Computed values

| Formula | Space group | Functional | Polycrystalline longitudinal sound velocity [km s⁻¹] | Transverse acoustic velocity v_T in polycrystalline form [km s⁻¹] | Debye temperature from elastic wave velocities [K] |
|---|---|---|---|---|---|
| ScInZr4N6 | C2/m | GGA-PBEsol | 7.737 | 4.453 | 645.8 |
| orthorhombic Mo2MnVPt4 | Cmmm, no. 65 | GGA-PBEsol | 5.450 | 3.049 | 416.3 |
| tetragonal BaZrN2 | I-42d, no. 122 | GGA-PBEsol | 4.682 | 2.223 | 279.3 |
| orthorhombic YZn2AlSi | Imm2, no. 44 | GGA-PBEsol | 5.409 | 2.939 | 378.3 |
| monoclinic Na2HgSnSe2S2 | C2, no. 5 | r²SCAN | 2.948 | 1.317 | 144.4 |
| cubic Pd7Cu | Fm-3m, no. 225 | GGA-PBEsol | 4.854 | 2.225 | 308.2 |
| orthorhombic ZrNb2C2 | Immm, no. 71 | GGA-PBEsol | 7.340 | 4.330 | 595.0 |
| La2Cu2Sn | Immm | GGA-PBEsol | 3.833 | 1.964 | 230.9 |
| Cd2SnPbBi4 | I-4 | LDA | 2.692 | 1.296 | 130.7 |
| orthorhombic V4MnOs5 | Amm2, no. 38 | GGA-PBEsol | 5.692 | 2.988 | 420.6 |
| monoclinic InGaAlSb3 | Cm, no. 8 | r²SCAN | 4.183 | 2.388 | 251.3 |
| cubic MgYPdCu | F-43m, no. 216 | SevenNet-l3i5 (machine-learned potential) | 3.977 | 1.605 | 203.3 |